Computed values

RbK4CuO2Se (space group P4/mmm) / r²SCAN + SOC / valence spin splitting: 0.00 meV / valence spin splitting coefficient α: 0.00 eV Å / conduction spin splitting: 0.00 meV / conduction spin splitting coefficient α: 0.00 eV Å